Simulation summary

| Formula | Symmetry | System | Theory | Remark | Log10 of the vacancies per host atom needed to trap half of the C (100 °C) | Log10 of the vacancies per host atom needed to trap half of the C (400 °C) | Log10 of the vacancies per host atom needed to trap half of the C (800 °C) |
|---|---|---|---|---|---|---|---|
| V₂N | P-31m | one C atom captured by the N monovacancy, lowest-energy N site | RPBE on rescaled r²SCAN geometries | not checked against measurements; the lowest interstitial has a host atom off its site, which may take a high barrier to reach; in the undisturbed crystal it would dissolve less, bind to vacancies more strongly and perhaps move faster | -27.1 | -15.0 | -9.3 |
| WSi₂ | I4/mmm | one C atom captured by the Si monovacancy | RPBE on rescaled r²SCAN geometries | not checked against measurements | -34.8 | -19.3 | -12.2 |